Simulation summary

Crystal & Case & Functional & Remark & Result \\
\hline
amorphous TiO$_2$ surface with an OH density of 4.1 nm⁻² & reaction OH* + EtOH → OEt* + H2O (EtOH = ethanol), cell footprint 1.46 nm², gas pressure set to 10 Pa & transition-state theory on ωB97M-V//r2SCAN+rVV10 & r2SCAN+rVV10 missed its lab check on sticking probabilities; a lower path may exist; one patch of a glass that a learned potential made; the saddle may be that of another motion & activation energy of the reaction from the adsorbed state, from the local Arrhenius slope at 250 °C 0.72 eV; base-10 logarithm of the unimolecular rate constant from the adsorbed state in s⁻¹ at 250 °C 7.1; log10 of the back-reaction rate constant in s⁻¹ at 250 °C 12.6; base-10 logarithm of the reactive sticking coefficient, 250 °C -2.6 \\
amorphous SiO$_2$ surface with an OH density of 4.1 nm⁻² & reaction O-H* + Ru(PhEt)(Et-chd) → O-Ru(PhEt)(Et-chd·H)* (Ru(PhEt)(Et-chd) = (1-ethyl-1,4-cyclohexadiene)(ethylbenzene)ruthenium) at a full inhibitor layer of bis(dimethylamino)dimethylsilane (bound by SiMe2(NMe2)2 + H* → SiC4H12N* + C2H7N; 2.1 per nm²), less one molecule per cell,, cell footprint 1.45 nm², gas pressure set to 10 Pa & transition-state theory on r2SCAN+rVV10 & not checked against measurements; a spectator ligand has slipped on or left its metal; one patch of a glass that a learned potential made; the reference layer relaxed to a lower form; the slab has a lower form; with estimated vibrations & activation energy of the reaction from the adsorbed state, from the local Arrhenius slope at 250 °C 1.83 eV; log10 of the pre-exponential factor for the reaction from the adsorbed state in s⁻¹ at 250 °C 13.0; base-10 logarithm of the unimolecular rate constant from the adsorbed state in s⁻¹ at 250 °C -4.7; log10 of the back-reaction rate constant in s⁻¹ at 250 °C 5.7; log10 of the gross forward rate per site in s⁻¹ at 250 °C, not corrected for the reverse reaction -10.7 \\
amorphous Si3N4 with 4.3 NH2 and 4.3 NH per nm² & reaction Ru(dmbd)(CO)3 → RuC9H10O3(NH2)* (in which the surface's Si-N bond parts, with what it took from the surface in brackets; Ru(dmbd)(CO)3 = tricarbonyl(2,3-dimethylbutadiene)ruthenium) at a full inhibitor layer of acetic acid (bound by AcOH + NH2* → C2H3O2* + NH3; 4.3 per nm²), less one molecule per cell,, 1.16 nm² cell, gas at 10 Pa & transition-state theory on rev-vdW-DF2//r2SCAN+rVV10 & not checked against measurements; an unconfirmed saddle; its edge-sharing tetrahedra may be unusually reactive; one patch of a glass that a learned potential made; the slab has a lower form; with estimated vibrations & activation energy of the reaction from the adsorbed state, from the local Arrhenius slope at 250 °C 1.69 eV; base-10 logarithm of the unimolecular rate constant from the adsorbed state in s⁻¹ at 250 °C -4.9; log10 of the back-reaction rate constant in s⁻¹ at 250 °C -0.9; base-10 logarithm of the reactive sticking coefficient, 250 °C -17.9 \\
amorphous Al$_2$O$_3$ surface with an OH density of 7.2 nm⁻² & reaction O-H* + AlMe3 → O-AlMe2* + CH4 (AlMe3 = trimethylaluminium) at a full inhibitor layer of bis(dimethylamino)dimethylsilane (bound by SiMe2(NMe2)2 + H* → SiC4H12N* + C2H7N; 1.8 per nm²), less one molecule per cell,, cell footprint 1.11 nm², gas pressure set to 10 Pa & transition-state theory on ωB97M-V//r2SCAN+rVV10 & not checked against measurements; one patch of a glass that a learned potential made; the slab has a lower form; with estimated vibrations & activation energy of the reaction from the adsorbed state, from the local Arrhenius slope at 250 °C 0.87 eV; base-10 logarithm of the unimolecular rate constant from the adsorbed state in s⁻¹ at 250 °C 4.7; log10 of the back-reaction rate constant in s⁻¹ at 250 °C -9.0; E$_A$ (Arrhenius) for volatile product desorption at 250 °C 0.18 eV; log10(k$_{des}$/s⁻¹) of the gaseous product at 250 °C 11.3; base-10 logarithm of the reactive sticking coefficient, 250 °C 0.0 \\
bare Mo(110) & reaction SiH3(NiPr2) → SiH2(NiPr2)* + H* (SiH3(NiPr2) = (diisopropylamino)silane) at a full inhibitor layer of aniline (bound by aniline → C6H6N* + ½ H2; 2.6 per nm²), 1.54 nm² cell, gas at 10 Pa & transition-state theory on optB88-vdW//r2SCAN+rVV10 & not checked against measurements; with estimated vibrations & activation energy of the reaction from the adsorbed state, from the local Arrhenius slope at 250 °C 1.43 eV; base-10 logarithm of the unimolecular rate constant from the adsorbed state in s⁻¹ at 250 °C -1.8; base-10 logarithm of the reactive sticking coefficient, 250 °C -13.5 \\
Ru(0001) (clean surface) & reaction Ru(tmm)(CO)3 → C7H5O3Ru* + H* (by C-H scission; Ru(tmm)(CO)3 = tricarbonyl(trimethylenemethane)ruthenium) at a full inhibitor layer of methanethiol (bound by MeSH → CH3S* + ½ H2; 6.3 per nm²), less one molecule per cell,, cell footprint 1.57 nm², gas pressure set to 10 Pa & transition-state theory on r2SCAN+rVV10 & not checked against measurements; an unconfirmed saddle; the inhibitors move aside, over an unknown barrier; with estimated vibrations & activation energy of the reaction from the adsorbed state, from the local Arrhenius slope at 250 °C 0.59 eV; log10 of the pre-exponential factor for the reaction from the adsorbed state in s⁻¹ at 250 °C 12.5; base-10 logarithm of the unimolecular rate constant from the adsorbed state in s⁻¹ at 250 °C 6.8; base-10 logarithm of the reactive sticking coefficient, 250 °C -5.8 \\
bare Cu(111) & reaction Hf(OtBu)4 → Hf(OtBu)3* + OtBu* (Hf(OtBu)4 = tetrakis(tert-butoxo)hafnium), 1.48 nm² cell, gas at 10 Pa & transition-state theory on rev-vdW-DF2//r2SCAN+rVV10 & this method missed its lab check on sticking probabilities; crowded by its periodic images & activation energy of the reaction from the adsorbed state, from the local Arrhenius slope at 250 °C 0.52 eV; base-10 logarithm of the unimolecular rate constant from the adsorbed state in s⁻¹ at 250 °C 8.8; log10 of the back-reaction rate constant in s⁻¹ at 250 °C 2.9; log10 of the gross forward rate per site in s⁻¹ at 250 °C, not corrected for the reverse reaction -0.9 \\
Pt(111) (clean surface) & reaction Hf(NMe2)4 → C8H23HfN4* + H* (by C-H scission; Hf(NMe2)4 = tetrakis(dimethylamido)hafnium) at a full inhibitor layer of 3-hexyne (bound by hexyne → C6H9* + ½ H2; 3.0 per nm²), cell footprint 1.67 nm², gas pressure set to 10 Pa & transition-state theory on r2SCAN+rVV10 & not checked against measurements; with estimated vibrations & activation energy of the reaction from the adsorbed state, from the local Arrhenius slope at 250 °C 1.27 eV; log10 of the pre-exponential factor for the reaction from the adsorbed state in s⁻¹ at 250 °C 9.2; base-10 logarithm of the unimolecular rate constant from the adsorbed state in s⁻¹ at 250 °C -3.0; base-10 logarithm of the reactive sticking coefficient, 250 °C -15.6 \\
W(110) (clean surface) & reaction Mo(C6H6)2 → C12H11Mo* + H* (by C-H scission) at a full inhibitor layer of butanethiol (bound by BuSH → C4H9* + S* + ½ H2; 2.7 per nm²), less one molecule per cell,, cell footprint 1.48 nm², gas pressure set to 10 Pa & transition-state theory on rev-vdW-DF2//r2SCAN+rVV10 & not checked against measurements; a higher saddle may lie on the way; a spectator ligand has slipped on or left its metal; an unconfirmed saddle; the inhibitors move aside, over an unknown barrier; with estimated vibrations & activation energy of the reaction from the adsorbed state, from the local Arrhenius slope at 250 °C 0.56 eV; base-10 logarithm of the unimolecular rate constant from the adsorbed state in s⁻¹ at 250 °C 7.7 \\
clean TiN (100) facet & reaction MoO2Br2 → MoO2Br* + Br* at a full inhibitor layer of bis(dimethylamino)dimethylsilane (bound by SiMe2(NMe2)2 → SiC4H12N* + C2H6N*; 1.1 per nm²), less one molecule per cell,, cell footprint 1.78 nm², gas pressure set to 10 Pa & transition-state theory on rev-vdW-DF2//r2SCAN+rVV10 & not checked against measurements; its electronic state is in doubt; with estimated vibrations & activation energy of the reaction from the adsorbed state, from the local Arrhenius slope at 400 °C 0.74 eV; base-10 logarithm of the unimolecular rate constant from the adsorbed state in s⁻¹ at 400 °C 7.6; log10 of the back-reaction rate constant in s⁻¹ at 400 °C 11.1; log10 of the gross forward rate per site in s⁻¹ at 400 °C, not corrected for the reverse reaction 4.1 \\
hydroxylated monoclinic ZrO2(-111), with 4.5 bridging OH per nm² & reaction C3H9OSi* + H2O → C3H10OSi + OH* at a full inhibitor layer of (dimethylamino)trimethylsilane (bound by SiMe3(NMe2) + H* → SiC3H9* + C2H7N; 3.0 per nm²), 1.33 nm² cell, gas at 10 Pa & transition-state theory on rev-vdW-DF2//r2SCAN+rVV10 & r2SCAN+rVV10 missed its lab check on layers' densities and losses; a higher saddle may lie on the way & activation energy of the reaction from the adsorbed state, from the local Arrhenius slope at 250 °C 0.75 eV; base-10 logarithm of the unimolecular rate constant from the adsorbed state in s⁻¹ at 250 °C 5.0; log10 of the back-reaction rate constant in s⁻¹ at 250 °C 11.8; base-10 logarithm of the reactive sticking coefficient, 250 °C -6.0 \\
amorphous HfO$_2$ surface with an OH density of 6.7 nm⁻² & reaction C5H13O3Si* + H2O → C5H14O3Si + OH* at a full inhibitor layer of trimethoxy(propyl)silane (bound by Si(nPr)(OMe)3 + H* → SiC5H13O2* + CH4O; 2.5 per nm²), cell footprint 1.19 nm², gas pressure set to 10 Pa & transition-state theory on ωB97M-V//r2SCAN+rVV10 & r2SCAN+rVV10 missed its lab check on layers' densities and losses; one patch of a glass that a learned potential made & activation energy of the reaction from the adsorbed state, from the local Arrhenius slope at 250 °C 0.88 eV; base-10 logarithm of the unimolecular rate constant from the adsorbed state in s⁻¹ at 250 °C 3.4; log10 of the back-reaction rate constant in s⁻¹ at 250 °C 10.2; E$_A$ (Arrhenius) for volatile product desorption at 250 °C 0.90 eV; log10(k$_{des}$/s⁻¹) of the gaseous product at 250 °C 12.5; base-10 logarithm of the reactive sticking coefficient, 250 °C -6.9 \\